Calculations on amorphous SiOCN with 11% H and one added Ru atom (net charge +3, Fermi energy at midgap, cell average over ground-state sites) with r2SCAN meta-GGA (remark: not checked against measurements; the glass is a bond-switching model) yield a solution energy with bulk ruthenium as the reference state of 9.40 eV and a solution energy relative to a free ruthenium atom of 3.13 eV.